Simulation summary

Within r²SCAN, an O atom (bonded to 3 Ga; 2.89 Å from the defect) at an O vacancy holding one H (charge -1; as H on metal; the missing O was bonded to 3 Ga; nearest metals Ga at 1.9 Å, Ga at 1.9 Å, Ga at 2.0 Å, Ga at 2.6 Å and Ga at 3.2 Å) in amorphous Ga2O3 (remark: such values missed their lab check; a learned potential made the glass; metals trap two of the electrons) is found to have a ¹⁷O quadrupole coupling constant (C_Q) of 4.56 MHz and an electric-field-gradient (EFG) asymmetry η of 0.51.
An O atom (bonded to 3 Ga; 3.87 Å from the defect) at interstitial H (charge -1; as a hydroxyl; nearest metals Ga at 2.3 Å, Ga at 2.7 Å, Ga at 2.7 Å, Ga at 2.7 Å and In at 2.8 Å) in amorphous In-Ga oxide (In:Ga = 1:5) was studied in LAK on r2SCAN geometries (remark: such values missed their lab check; a learned potential made the glass; metals trap two of the electrons, and in HSE06 such forms are almost never as stable as charge +1; includes a lasting rearrangement of the glass; the sign means little, as η is near 1), where its ¹⁷O quadrupole coupling constant (C_Q) equals -3.51 MHz.
An O atom (bonded to 2 In and 1 Ga; 3.20 Å from the defect) at interstitial H (charge +1; as a hydroxyl; nearest metals In at 2.5 Å, In at 2.6 Å, In at 2.8 Å, Ga at 2.9 Å and In at 3.0 Å) in a-InGaO (In:Ga = 2:1) was studied in r²SCAN (remark: such values missed their lab check; a learned potential made the glass; includes a lasting rearrangement of the glass), where its ¹⁷O quadrupole coupling constant (C_Q) equals 3.50 MHz and its electric-field-gradient (EFG) asymmetry η equals 0.63.
An O atom (bonded to 1 In, 1 Ga and 1 Zn; 3.98 Å from the defect) at an O vacancy with one H 2.9 Å away (charge -1; as H on metal; the missing O was bonded to 1 Ga and 2 Zn; the metals nearest to the vacant site are Ga at 1.5 Å, Zn at 1.7 Å, Zn at 1.8 Å, Zn at 2.7 Å and Ga at 3.3 Å) in amorphous InGaZnO_x (In/Ga/Zn molar ratio 1/3/6) was studied in LAK on r2SCAN geometries (remark: such values missed their lab check; a learned potential made the glass; metals trap two of the electrons, and in HSE06 such forms are almost never as stable as charge +1), where its ¹⁷O quadrupole coupling constant (C_Q) equals 5.08 MHz.
Within HSE06 on r2SCAN geometries, an O atom (bonded to 4 In; 3.75 Å from the defect) at interstitial H (charge +1; as a hydroxyl; nearest metals Ga at 2.6 Å, In at 2.6 Å, In at 2.8 Å, In at 3.0 Å and In at 3.3 Å) in amorphous InGaZnO_x (In/Ga/Zn molar ratio 4/1/1) (remark: such values missed their lab check; a learned potential made the glass; the structure isn't a minimum in HSE06; includes a lasting rearrangement of the glass) is found to have a ¹⁷O quadrupole coupling constant (C_Q) of -3.47 MHz.
An O atom (bonded to 4 Zn; 3.00 Å from the defect) at an O vacancy holding one H (charge -1; as H on metal; the missing O was bonded to 1 Ga and 2 Zn; nearest metals Ga at 1.6 Å, Zn at 1.7 Å, Zn at 2.3 Å, Zn at 3.1 Å and Zn at 3.2 Å) in amorphous InGaZnO_x (In/Ga/Zn molar ratio 1/1/4) was studied in r²SCAN (remark: such values missed their lab check; a learned potential made the glass; metals trap two of the electrons, and in HSE06 such forms are almost never as stable as charge +1), where its ¹⁷O quadrupole coupling constant (C_Q) equals -2.11 MHz and its electric-field-gradient (EFG) asymmetry η equals 0.67.
An O atom (bonded to 2 In and 2 Zn; 3.59 Å from the defect) at an O vacancy with one H 3.0 Å away (charge -1; as H on metal; the missing O was bonded to 1 In, 1 Ga and 1 Zn; the metals nearest to the vacant site are Zn at 1.6 Å, In at 2.0 Å, Ga at 2.5 Å, Zn at 3.1 Å and Zn at 3.5 Å) in a-InGaZnO4 obtained at a quenching rate of 270 K ps⁻¹ was studied in r²SCAN (remark: such values missed their lab check; a learned potential made the glass; it may ionize in a larger cell; metals trap two of the electrons, and in HSE06 such forms are almost never as stable as charge +1; includes a lasting rearrangement of the glass), where its ¹⁷O quadrupole coupling constant (C_Q) equals 1.42 MHz and its electric-field-gradient (EFG) asymmetry η equals 0.55.
An O atom (bonded to 2 In and 2 Ga at 1.91 to 2.32 Å) in a-InGaO (In:Ga = 1:1) (defect-free, quenched sample 8) was studied in r²SCAN (remark: such values missed their lab check; a learned potential made the glass), where its ¹⁷O quadrupole coupling constant (C_Q) equals 3.17 MHz and its electric-field-gradient (EFG) asymmetry η equals 0.85.